Computed values

1. ordered GaP₀.₆Sb₀.₄ (R3m, No. 160), +2% biaxial strain parallel to (112̄0): DFT-PBEsol min. optical phonon freq. at Γ (imag. as negative) 37.83 cm^-1
2. indium tin antimonide InSnSb (F4̄3m, No. 216), with the lattice vectors of InSnBi: DFT-HSE06 min. optical phonon freq. at Γ (imag. as negative) 66.30 cm^-1